Computed values

With the study of doping limits (r²SCAN, against HSE06's band edges), we obtain for MgBeTe2 (I-42d) a n-type doping limit below the conduction-band bottom of 0.62 eV, a p-type doping limit above the valence-band top of -0.29 eV and a lower doping limit of -0.29 eV.